Simulation summary

PET-OMat-S (machine-learned potential) predicts that rhombohedral Y<sub>2</sub>ZnCo<sub>3</sub> [R-3m, rhombohedral] has a second-order elastic constant C<sub>44</sub> of 25.50 GPa, a ν (Hill average) of 0.367, a longitudinal wave speed c<sub>L</sub> in a polycrystal of 4.207 km s⁻¹, a transverse sound velocity v<sub>t</sub> of the polycrystalline aggregate of 1.931 km s⁻¹ and a θ<sub>D</sub>^el of 257.1 K.
PET-OMAD-S (machine-learned potential) gives MoCuZn [P4mm] a second-order elastic constant C<sub>44</sub> of 83.27 GPa, a ν (Hill average) of 0.404, a longitudinal wave speed c<sub>L</sub> in a polycrystal of 4.658 km s⁻¹, a transverse sound velocity v<sub>t</sub> of the polycrystalline aggregate of 1.866 km s⁻¹ and a θ<sub>D</sub>^el of 264.9 K.
PET-MAD-S 1.6 (machine-learned potential) predicts that rhombohedral ordered HfPtGe<sub>0.5</sub>Sn<sub>0.5</sub> [R3m, rhombohedral] has a second-order elastic constant C<sub>44</sub> of 48.58 GPa, a ν (Hill average) of 0.330, a longitudinal wave speed c<sub>L</sub> in a polycrystal of 4.075 km s⁻¹, a transverse sound velocity v<sub>t</sub> of the polycrystalline aggregate of 2.051 km s⁻¹ and a θ<sub>D</sub>^el of 251.4 K.
PET-OMat-S (machine-learned potential) predicts that tetragonal TiIrRhPb [I-4m2, tetragonal] has a second-order elastic constant C<sub>44</sub> of 54.43 GPa, a ν (Hill average) of 0.354, a longitudinal wave speed c<sub>L</sub> in a polycrystal of 4.261 km s⁻¹, a transverse sound velocity v<sub>t</sub> of the polycrystalline aggregate of 2.027 km s⁻¹ and a θ<sub>D</sub>^el of 265.9 K.
MACE-MPA-0 (machine-learned potential) predicts that GaAl3AsBi3 [P3m1] has a second-order elastic constant C<sub>44</sub> of 16.83 GPa, a ν (Hill average) of 0.334, a longitudinal wave speed c<sub>L</sub> in a polycrystal of 3.505 km s⁻¹, a transverse sound velocity v<sub>t</sub> of the polycrystalline aggregate of 1.751 km s⁻¹ and a θ<sub>D</sub>^el of 185.9 K.
PET-MAD-S 1.6 (machine-learned potential) predicts that trigonal V<sub>5</sub>W<sub>4</sub> [P-3m1, trigonal] has a second-order elastic constant C<sub>44</sub> of 72.68 GPa, a ν (Hill average) of 0.350, a longitudinal wave speed c<sub>L</sub> in a polycrystal of 4.774 km s⁻¹, a transverse sound velocity v<sub>t</sub> of the polycrystalline aggregate of 2.291 km s⁻¹ and a θ<sub>D</sub>^el of 314.1 K.
MACE-MPA-0+D3(BJ) (machine-learned potential) gives rhombohedral ordered KSn<sub>0.5</sub>Ge<sub>0.5</sub>Br<sub>3</sub> [R3, rhombohedral] a second-order elastic constant C<sub>44</sub> of 6.43 GPa, a ν (Hill average) of 0.377, a longitudinal wave speed c<sub>L</sub> in a polycrystal of 2.752 km s⁻¹, a transverse sound velocity v<sub>t</sub> of the polycrystalline aggregate of 1.224 km s⁻¹ and a θ<sub>D</sub>^el of 126.7 K.
PET-OMAD-S (machine-learned potential) gives tetragonal SrCa<sub>2</sub>Zn<sub>3</sub> [P4/mmm, tetragonal] a second-order elastic constant C<sub>44</sub> of 28.00 GPa, a ν (Hill average) of 0.224, a longitudinal wave speed c<sub>L</sub> in a polycrystal of 4.017 km s⁻¹, a transverse sound velocity v<sub>t</sub> of the polycrystalline aggregate of 2.397 km s⁻¹ and a θ<sub>D</sub>^el of 270.4 K.
MACE-MPA-0 (machine-learned potential) predicts that tetragonal NaLi<sub>2</sub>AgI<sub>4</sub> [I-42m, tetragonal] has a second-order elastic constant C<sub>44</sub> of 4.14 GPa, a ν (Hill average) of 0.414, a longitudinal wave speed c<sub>L</sub> in a polycrystal of 2.270 km s⁻¹, a transverse sound velocity v<sub>t</sub> of the polycrystalline aggregate of 0.869 km s⁻¹ and a θ<sub>D</sub>^el of 87.69 K.
DFT (LDA) gives Hg5Se2Te3 [R3m] a second-order elastic constant C<sub>44</sub> of 12.41 GPa, a ν (Hill average) of 0.369, a longitudinal wave speed c<sub>L</sub> in a polycrystal of 2.903 km s⁻¹, a transverse sound velocity v<sub>t</sub> of the polycrystalline aggregate of 1.324 km s⁻¹ and a θ<sub>D</sub>^el of 140.6 K.
MACE-MPA-0 (machine-learned potential) predicts that tetragonal Rh<sub>2</sub>CuAl [P4/mmm, tetragonal] has a second-order elastic constant C<sub>44</sub> of 124.3 GPa, a ν (Hill average) of 0.294, a longitudinal wave speed c<sub>L</sub> in a polycrystal of 5.791 km s⁻¹, a transverse sound velocity v<sub>t</sub> of the polycrystalline aggregate of 3.130 km s⁻¹ and a θ<sub>D</sub>^el of 438.3 K.
MACE-MPA-0 (machine-learned potential) gives tetragonal AgZnSbO<sub>4</sub> [I-4, tetragonal] a second-order elastic constant C<sub>44</sub> of 18.37 GPa, a ν (Hill average) of 0.368, a longitudinal wave speed c<sub>L</sub> in a polycrystal of 3.719 km s⁻¹, a transverse sound velocity v<sub>t</sub> of the polycrystalline aggregate of 1.699 km s⁻¹ and a θ<sub>D</sub>^el of 219.3 K.
SevenNet-0 (machine-learned potential) predicts that trigonal ZrNb<sub>3</sub>C<sub>2</sub>N<sub>2</sub> [P3m1, trigonal] has a second-order elastic constant C<sub>44</sub> of 67.44 GPa, a ν (Hill average) of 0.318, a longitudinal wave speed c<sub>L</sub> in a polycrystal of 7.151 km s⁻¹, a transverse sound velocity v<sub>t</sub> of the polycrystalline aggregate of 3.698 km s⁻¹ and a θ<sub>D</sub>^el of 540.4 K.
PET-OMat-S (machine-learned potential) gives tetragonal Co<sub>2</sub>NiMgN [P4/mmm, tetragonal] a second-order elastic constant C<sub>44</sub> of 64.26 GPa, a ν (Hill average) of 0.280, a longitudinal wave speed c<sub>L</sub> in a polycrystal of 6.349 km s⁻¹, a transverse sound velocity v<sub>t</sub> of the polycrystalline aggregate of 3.509 km s⁻¹ and a θ<sub>D</sub>^el of 523.8 K.
PET-OMat-S+D3(BJ) (machine-learned potential) gives trigonal calcium perrhenate [P-3m1, trigonal] a second-order elastic constant C<sub>44</sub> of 28.78 GPa and a ν (Hill average) of 0.187.
PET-OMAD-S (machine-learned potential) predicts that CaAg5Mg [I-4m2] has a second-order elastic constant C<sub>44</sub> of 20.54 GPa, a ν (Hill average) of 0.334, a longitudinal wave speed c<sub>L</sub> in a polycrystal of 3.811 km s⁻¹, a transverse sound velocity v<sub>t</sub> of the polycrystalline aggregate of 1.902 km s⁻¹ and a θ<sub>D</sub>^el of 237.6 K.